{"compound": "LaIrGe", "space_group": "I41md", "system": "Cd substituting for Ir, 1 in 10", "method": "PBEsol", "density of states within about 0.4 eV of the Fermi level [states/eV per atom]": 0.680}
{"compound": "NbWS2Se2", "space_group": "P3m1", "system": "selenium-site chlorine (next to 3 Nb), dopant: Cl, 25%", "method": "r²SCAN", "density of states within about 0.4 eV of the Fermi level [states/eV per atom]": 0.187}
{"compound": "CoNi2Si6", "space_group": "P-3m1", "method": "PBEsol", "density of states within about 0.4 eV of the Fermi level [states/eV per atom]": 0.206}
{"compound": "Nb2AsP", "space_group": "Imm2", "system": "Ge substituting for As, 20% Ge", "method": "AM05", "remark": "doubtful", "density of states within about 0.4 eV of the Fermi level [states/eV per atom]": 0.348}